According to r2SCAN, osmium hopping between interstitial positions in tungsten semicarbide (No. 162) has a Bader charge of Os (at the transition state) of -0.49 e, a magnetic moment of Os (at the transition state) of 0 μB, a relaxation volume (at the transition state) of 16.0 Å³, a shortest Os-C distance (at the transition state) of 2.23 Å and a shortest Os-W distance (at the transition state) of 2.36 Å. According to r2SCAN, vacancy-mediated migration of osmium in hafnium mononitride (No. 225) (on the N sublattice, in a pair with one N vacancy) has a Bader charge of Os (at the transition state) of -2.25 e, a magnetic moment of Os (at the transition state) of 0 μB, a relaxation volume (at the transition state) of 25.3 Å³ and a shortest Os-Hf distance (at the transition state) of 2.42 Å. According to r2SCAN, interstitial Os in ZrC (Fm-3m) has a Bader charge of Os of 0.14 e, a magnetic moment of Os of 0 μB, a relaxation volume of 25.9 Å³, a shortest Os-C distance of 1.95 Å and a shortest Os-Zr distance of 2.24 Å. According to r2SCAN, Os migration by the interstitial mechanism in Ti2CN (I41/amd) (an ordered alloy) has a Bader charge of Os (at the transition state) of 0.30 e, a magnetic moment of Os (at the transition state) of 0 μB, a relaxation volume (at the transition state) of 27.2 Å³, a shortest Os-N distance (at the transition state) of 1.84 Å, a shortest Os-C distance (at the transition state) of 2.11 Å and a shortest Os-Ti distance (at the transition state) of 2.19 Å. At the r2SCAN level, an osmium interstitial in iridium monosilicide (No. 62) shows a Bader charge of Os of -1.47 e, a magnetic moment of Os of 0 μB, a relaxation volume of 21.2 Å³, a shortest Os-Si distance of 2.29 Å and a shortest Os-Ir distance of 2.55 Å. At the r2SCAN level, an osmium dopant on a niobium site in niobium trialuminide (No. 139) shows a Bader charge of Os of -3.71 e, a magnetic moment of Os of 0.65 μB, a relaxation volume of -5.8 Å³ and a shortest Os-Al distance of 2.64 Å. At the r2SCAN level, Os on Ni's site in Ni3Si (Pm-3m) shows a Bader charge of Os of -0.86 e, a magnetic moment of Os of 0.06 μB, a relaxation volume of 5.8 Å³, a shortest Os-Si distance of 2.48 Å and a shortest Os-Ni distance of 2.52 Å.